Calculated properties

[HSE06 hybrid DFT] tetragonal Na4InBr5(100) surface (space group I4/m, No. 87), t_film = 19.2 Å: EA = 1.68 eV